According to r2SCAN+rVV10 on rescaled r2SCAN geometries, bromine trapped by the nitrogen vacancy in MoN (Pnma) (Br adjacent to 6 Mo and 8 N, including the cost of creating the N vacancy, relative to gas-phase Br2 and pure nitrogen) (remark: not checked against measurements; the defect's cell may have distorted, which slightly raises its energy) has a solution energy E_sol excluding zero-point energy of 6.02 eV and a heat of solution with the ZPE correction calculated in r2SCAN of 6.06 eV.

At the r2SCAN+rVV10 level, a 6-atom Ru cluster on monolayer MoTe2 (lowest flat-lying form) (remark: the flat form isn't level) shows a shortest intracluster Ru–Ru distance of 2.24 Å, a minimum distance to surface Te atoms of 2.48 Å, a sum of the Bader charges of the cluster atoms of -0.37 e, a net Hirshfeld spin moment of the cluster of 4.2 Bohr magnetons and a cluster/support interaction energy with the isolated cluster kept at its adsorbed geometry (positive for attraction) of 7.23 eV.

At the DFT (r2SCAN) level, interstitial O near the interface of amorphous HfO2 on amorphous In2O3 (1.4 Å into the amorphous In2O3 from interface 1, bonded to 2 In + 1 O at charge +2, bonded to 4 In at charge -2) (remark: one site in one model; includes a wider rearrangement of the stack; the defect moves or rebonds away from this site; not converged with the cell's size; its depth differs with its charge; the same calculation in HSE06 missed its lab check) shows an effective correlation energy U (negative for negative-U behavior), charge state +1 of -0.35 eV.

At the PBEsol on HSE06 geometries level, a selenium substitutional complexed with a nitrogen substitutional in diamond cubic Si (Fd-3m) (charge 0, spin 1/2, about C3v symmetry, nucleus: Si with 4 Si at 2.36 Å, 5.88 Å from the atom with the most spin, mean of 6 alike) (remark: the cell is far too small for this state; sensitive to the k-mesh; the isotropic part lacks core polarization) shows a Si-29 contact hyperfine constant of -14.5 MHz and an anisotropic ²⁹Si hyperfine constant b (A∥ = a + 2b) of -0.32 MHz.

At the DLPNO-CCSD(T)/CBS//B3LYP-D4 plus ωB97M-V/SMD solvation level, the aqueous cleavage of the Si-Si bond of SiH(SiH3)2-SiH3 (a cluster model of silicon) by water (1 further explicit water, in pure water, direct path with no adduct) (remark: this method missed its lab check; a structure keeps a stray imaginary mode) shows a maximum Gibbs energy rise from the reactants or any minimum to a later transition state at 25 °C of 177.9 kJ mol⁻¹ and a log10 of the Eyring rate constant per bond (s⁻¹) in pure water at 25 °C of -18.4.

At the DD-PBE0 on HSE06 geometries level, a silicon-on-hafnium substitution complexed with a silicon-on-hafnium substitution in HfZrO4 (Pc) (polar orthorhombic phase, Hf and Zr in alternate (001) planes, charge -1, spin 1/2, about C1 symmetry, nucleus: Hf with 7 O at 2.01 to 2.27 Å, 3.42 Å from the atom with the most spin) (remark: this charge is never the stable one) shows a N↑ − N↓ in the atom's Voronoi cell of 0.065 electrons.

At the DFT (r2SCAN) level, a rhenium-on-tantalum substitution in TaSi2 (P6222) (remark: not checked against measurements) shows a dissolution energy of Re with elemental bulk Re and Ta as reference states of 0.82 eV.

According to ωB97M-V/SMD//B3LYP-D4, the aqueous cleavage of the Si-Si bond of SiH2(OH)-Si(SiH3)2GeH3 (a cluster model of SiGe) by HF2⁻ (3 further explicit waters, etchant at 1 mol/L, associative path) (remark: this method missed its lab check) has a relative free energy ΔG of the adduct IM1 at 25 °C (separated reactants taken as zero) of 28.1 kJ mol⁻¹, a G(INT2) − G(separated reactants) at 25 °C (bond broken, new group on the center) of 17.2 kJ mol⁻¹ and a relative Gibbs energy of the third transition state (hydrogen transfer, 25 °C, separated reactants = 0) of 34.2 kJ mol⁻¹.

According to ωB97M-V/SMD//B3LYP-D4 with 12 explicit outer waters and a learned potential's vibrations, the aqueous conversion of [LaF2(OH)(H2O)4] (capped octahedral, singlet) to [LaF2(OH)(H2O)3] (octahedral, singlet) (liquid water as the balancing species) (remark: not checked against measurements; unsure by about 10 kJ/mol) has a ΔG⦵ at 25 °C of 16.0 kJ mol⁻¹.

At the rev-vdW-DF2 level, solid Cd(C6H12N2)(Me)2 (C6H12N2 has SMILES C1CN2CCN1CC2) (molecular solid, space group: Pnma, formula units per primitive cell: 4) (remark: this method missed its lab check on differences between like compounds; melting and decomposition are ignored; this method overstates metal-organics' vapor pressures, on average over tenfold; a very soft mode may overstate the entropy and pressure; this functional's sublimation energies depend on the pseudopotentials) shows a log10(p_vap/Pa) at 25 °C of -2.7, a log10(p_vap/Pa) at 75 °C of 0.0, a log10(p_vap/Pa) at 125 °C of 1.9, a log10(p_vap/Pa) at 175 °C of 3.5 and a solid–vapour equilibrium temperature at 1 Torr of 404 K.

At the rev-vdW-DF2//r2SCAN+rVV10 level, the reaction H(surface) + 1/2 Cl2(g) → Cl(surface) + 1/2 H2(g) on diamond(100)-(2×1), with one H on each dimer atom, after replacing 4.0 H per nm² by Cl (1.01 nm^2 surface supercell) (remark: r2SCAN+rVV10 missed its lab check on metals) shows an average reaction energy from zero to this coverage of -0.31 eV.

At the HISS level, Si dangling bond back-bonded to one Ge, one O and one Si near the interface of HfO2/SiO2 on Si0.75Ge0.25(001) pseudomorphically strained to Si (0.6 Å into the Si0.75Ge0.25 from interface 1, the upper (001) face of Si0.75Ge0.25 against SiO2, total charge 0, reaction: Si• + H2O → Si-OH + H) (remark: one path at one site in one model; the released atom ends up bonded, not free; an end point may not be fully relaxed; the path dips below its end; the products have a lower arrangement; not checked against measurements) shows a reverse activation energy of 0.71 eV.